Simulation summary

Formula & Symmetry & Method & ΔH_mix relative to NbPd (P4/mmm) and TaPd (P4/mmm) [meV atom⁻¹] \\
\hline
intermetallic TaNbPd2 & P4/mmm, tetragonal & RPA@r2SCAN & -17.06 \\